Simulation summary

Ba4BiAsO8 (Cmmm), -1.5% uniaxial strain along [100] by vdW-DF-cx → computed bandgap 1.81 eV
Y3Au2Ga (P4/mmm) by PBEsol → computed bandgap 0.00 eV
hexagonal calcium zinc oxysulfide (CaZnOS) (P6₃mc, no. 186) by HSE06 → computed bandgap 4.07 eV [experiment: band gap = 3.7 eV (hexagonal)]
tetragonal ordered Ni₂Ge₀.₅Si₀.₅ (P4/mmm, no. 123) by PBEsol → computed bandgap 0.00 eV
orthorhombic scandium arsenate (ScAsO₄) (Cmmm, no. 65) by HSE06 → computed bandgap 2.66 eV
La3CuSnSe7 (P63) by RS-DDH → computed bandgap 2.19 eV
tetragonal sodium niobate (NaNbO₃) (P4mm, no. 99) by TPSSh → computed bandgap 2.60 eV [experiment: NaNbO3 (Pbcm): band gap = 3.26 eV]
orthorhombic InGa₂N₂As (Imm2, no. 44) by BEEF-vdW → computed bandgap 0.00 eV